Q: What does r2SCAN molecular dynamics give for one impact of a neutral 8 eV He atom on pristine W(100) (target at 0 K, bombarded at normal incidence, line of incidence 1.87 Å from W in the surface plane and 0.60 Å from W 1.5 Å beneath it, depth zero at the highest host atom, negative on the vacuum side) (remark: one trajectory, not a mean)?
A: The kinetic energy of the projectile (at 21.7 fs) is 1.22 eV, the kinetic energy of the projectile (at 27.3 fs) is 2.69 eV, the kinetic energy of the projectile (at 37.7 fs) is 4.57 eV, the kinetic energy of the projectile (at 45.8 fs) is 6.39 eV, the kinetic energy of the projectile (at 49.5 fs) is 6.91 eV and the kinetic energy of the projectile (at 56.5 fs) is 7.24 eV.

Task: estimate the HSE06 (partly with r2SCAN force constants) + T-matrix and Boltzmann transport result for a cobalt substitutional on indium in bixbyite diindium trioxide (S6 In site, +1 charge, spin-polarized with 1 unpaired electron(s), phonon–carrier scattering neglected, defect density 1e20 cm⁻³) (remark: the same calculation in r2SCAN missed its lab check on dopants that give free carriers; the defect's scattering is probably a little low; leaves out scattering by the defect's spin or reorientation; the change in the bonds probably reaches beyond the atoms calculated).
Answer: lattice thermal conductivity at 300 K (free paths limited by boundaries to 20 nm) 3.57 W/(m K), lattice thermal conductivity at 300 K (free paths limited by boundaries to 100 nm) 5.84 W/(m K) and lattice thermal conductivity at 300 K (free paths limited by boundaries to 1000 nm) 9.69 W/(m K)

Task: estimate the rev-vdW-DF2 result for COOH adsorbed on a (111) rhodium surface already carrying 1.9 ethylcyclopentadienyl ligands per square nanometer (supercell area of 1.57 nm²) (remark: this method missed its lab check on clean surfaces).
Answer: formation energy (against H2O(g), CH4(g) and H2(g)) 1.11 eV

Task: estimate the rev-vdW-DF2//r2SCAN+rVV10 result for the etch step I(g) → I (on its neighbour Si), with the surface's Si-Si (the named bond) parted, and Si-H formed (the first reaction of I• near the Si-Si dimer bond of (*Si)2(*SiH)SiI) on H-terminated Si(100)-(2×1), one H per dimer atom (1.18 nm² supercell) (remark: r2SCAN+rVV10 missed its lab check on barriers; a barrierless path may exist; another bond may react more easily; semilocal DFT tends to lower or remove radicals' barriers; the etchant has already bound at the start; the saddle covers only part of the step; the saddle may be that of another motion).
Answer: reverse barrier 0.27 eV

Task: estimate the r2SCAN+rVV10//rev-vdW-DF2 result for the reaction HCOOH* → CHOH* + O* on Mo(321) precovered with 1.2 C6H6 per nm² (1.67 nm² cell) (remark: the same calculation in rev-vdW-DF2 missed its lab check on clean surfaces' barriers; the clean surface's cell may differ in width).
Answer: energy of the transition state less that on the clean surface, both relative to the gas 0.03 eV

Task: estimate the rev-vdW-DF2 result for one In atom in Ru(10-11) (substitutional site, top surface layer).
Answer: height of In above the clean surface's top atoms 0.56 Å, displacement of In from the lattice site 0.58 Å, distance from In to the nearest Ru 2.75 Å, Bader charge of In 0.36 e and largest displacement of a host atom 0.10 Å

Task: estimate the DFT (r2SCAN) result for anatase-phase TiO2 (space group I41/amd) with 3.12% of the Ti atoms replaced by Ge (9.1×10²⁰ cm⁻³) (neutral dopants in a periodic supercell, undoped r2SCAN lattice parameters, without SOC) (remark: not checked against measurements).
Answer: band velocity relative to the undoped band's (corrected for the array's band folding, conduction band, at the level that one electron per dopant would reach) 0.97, spectral weight kept by the unfolded band (conduction band, at the level that one electron per dopant would reach) 92 %, share of the band on Ge (conduction band, at the level that one electron per dopant would reach) 0.0 % and share of the band on the replaced atom before doping (conduction band, at the level that one electron per dopant would reach) 3.0 %

Q: What does r2SCAN molecular dynamics give for one impact of a neutral 25 eV Ar atom on β-Si3N4(0001) with 6.0 NH2 and 6.0 NH per nm², after 6.0 exchanges per nm² of NH2 for Cl (incident along the normal, on a line that passes 0.08 Å from H 0.7 Å above the top and 0.49 Å from N 0.1 Å below the top, slab at 0 K, depths below the host's highest atom, negative above it) (remark: one trajectory, not a mean)?
A: The gain in potential energy (at 1.2 fs) is -0.02 eV, the gain in potential energy (at 7.1 fs) is 0.04 eV, the gain in potential energy (at 13 fs) is 0.44 eV, the gain in potential energy (at 19 fs) is 1.68 eV, the gain in potential energy (at 25.1 fs) is 4.73 eV and the gain in potential energy (at 32.7 fs) is 10.18 eV.

Q: What does PBEsol on rescaled r2SCAN geometries give for a freestanding 0.24 nm (110) film of cubic Al1 Sc1 in Pm-3m, #221 (1-atomic-layer slab) (remark: this method missed its lab check on elements' work functions; the relaxation wasn't fully converged)?
A: The work function is 4.23 eV.

Q: What does r2SCAN+rVV10 give for rock-salt BaO with 1 Mg for Ba in 16 formula units (stress-free, space group R3m, pseudocubic axes a ≤ b ≤ c) (remark: not checked against measurements; the cell is polar, so this may be a frozen ferroelectric's response; includes local shifts around the defects)?
A: The ionic polarization from formal charges is 11.4 μC/cm².

Q: What does rev-vdW-DF2 give for the adjacent Fe_W–O_Se complex in free-standing monolayer 2H-WSe2 (remark: its spin or shape changed in this method; such values missed their lab check)?
A: The transition level above valence band (+1/0) is 0.24 eV, the transition level below conduction band (+1/0) is 1.36 eV and the transition level relative to the vacuum level (+1/0) is -5.07 eV.

Task: estimate the DFT (r2SCAN) result for a Ga atom (with a share of the trapped electrons; neighbours O at 1.91, 1.94 and 1.95 Å; nearest metal Ga at 2.43 Å; 1.55 Å from the defect) at an O vacancy with one H 2.9 Å away (charge -1; as H on metal; the missing O was bonded to 4 Ga; the metals nearest to the vacant site are Ga at 1.4 Å, Ga at 1.5 Å, Ga at 2.4 Å, Ga at 3.5 Å and Ga at 3.8 Å) in amorphous ternary oxide containing indium and gallium in a mole ratio of 1 to 5 (remark: not checked against measurements; a learned potential made the glass; metals trap two of the electrons, and in HSE06 such forms are almost never as stable as charge +1; without the cell's charged background, about 0.2 eV higher per unit of positive charge; with the core hole its sign may differ).
Answer: initial-state Ga 1s binding-energy shift (relative to its element's mean in the defect-free film) 0.08 eV and initial-state Ga 1s binding-energy shift (relative to the same atom without the defect) -0.21 eV

Task: estimate the hybrid DFT (HSE06) result for a tungsten substitutional on aluminum in wurtzite aluminium nitride (μ_tot(q = +3) = 0 μB, μ_tot(q = +2) = 1 μB) (remark: such barriers missed their lab check, and real ones can be far lower).
Answer: classical capture barrier from the configuration-coordinate curves (hole capture at charge +2) 0.22 eV and Marcus capture barrier (hole capture at charge +2) 0.21 eV

Q: What does DFT (r2SCAN) give for one impact of a neutral 25 eV F atom on free sheet of graphene (incident along the normal, on a line that passes 1.10 Å from C at the top and 1.11 Å from C at the top, slab at 0 K, at the moment of the greatest force on the projectile) (remark: not checked against measurements; one trajectory, not a mean)?
A: The potential energy (relative to the slab at rest and the projectile far away) is 12.71 eV.

Q: What does r2SCAN with a full core hole give for an O atom (neighbours Ga at 1.79 Å (which has 4 O), Zn at 1.95 Å (5 O), Zn at 1.96 Å (4 O)) in amorphous phase of InGaZnO4 (270 K/ps quench) (defect-free, melt-quenched sample 7, broadened by 1 eV, energy scale aligned to the experimental peak of ZnO) (remark: not checked against measurements; a learned potential made the glass)?
A: The peak cross-section of the O K-edge absorption (1st of 2 peaks) is 1.03 Mb and the peak cross-section of the O K-edge absorption (2nd of 2 peaks) is 0.65 Mb.

Q: What does HSE06 on r2SCAN geometries give for a Zn atom (bonded to 3 O and 1 H; to 4 O without the defect; 1.70 Å from the defect) at an O vacancy holding one H (charge -1; as H on metal; the missing O was bonded to 5 Zn; nearest metals Zn at 1.8 Å, Zn at 1.9 Å, Zn at 2.1 Å, Zn at 2.2 Å and Zn at 2.3 Å) in amorphous ternary oxide containing indium and zinc in a mole ratio of 1 to 2 (remark: such values missed their lab check; a learned potential made the glass; it may ionize in a larger cell; metals trap two of the electrons, and in HSE06 such forms are almost never as stable as charge +1)?
A: The quadrupole coupling C_Q of ⁶⁷Zn is 35.6 MHz.